Computed values

1. Cd1 Mg1 S1 Se1 in #6, (010) surface, 6.2 Å thick: HSE06 ionization energy 6.55 eV
2. Al1 Bi1 O3 in #99, Ti_Al, on 1 of 8 sublattice sites: r²SCAN+D3(BJ)-ATM (remark: doubtful: the moment doesn't fit the electron count, so bands are partly filled on this k-mesh) total spin moment ms of the cell 0.704 μ_B, highest spin magnetic moment among all atomic sites 0.470 μ_B
3. CaYAgIn in F-43m, neutral Ag vacancy, 32-atom cell: SCAN+rVV10 DOS within ~0.4 eV of EF 0.534 states/eV per atom
4. Ni5 Pt4, (100) slab, approximately 8 Å thick, {110} in cubic notation: r2SCAN work function Φ 4.66 eV
5. Bi1 La1 O3 in #148, V_Bi^×, 30-atom host supercell, chemical potentials taken from the elemental phases: PET-OMat-S (machine-learned potential) defect formation energy 4.02 eV
6. CuMoO4-III in #2, (001) surface, 5.8 Å thick: HSE06 (remark: not the ground state) calculated bandgap energy 2.72 eV
7. Ag6 Au3 Ni1 Rh2 in #65: AM05 DOS within ~0.4 eV of EF 0.905 states/eV per atom, spin polarization P close to the Fermi level -24.37 %, highest spin magnetic moment among all atomic sites 0.484 μ_B
8. As2 Nb1 Rh1 in #62, (100) surface, 8.5 Å thick: r2SCAN ⟨dNN⟩ 2.470 Å, extent of the slab's atomic coordinates along the surface normal 7.612 Å, separation of the closest pair of atoms 2.358 Å